## monoclinic Cu$_{2}$SnS$_{3}$ (dicopper tin trisulfide) (space group Cc, no. 9), (010) surface plane, 17.1 Å thick
PBEsol results
remark: doubtful: the gap is so narrow that the bands may be crossed or inverted
calculated bandgap: 0.06 eV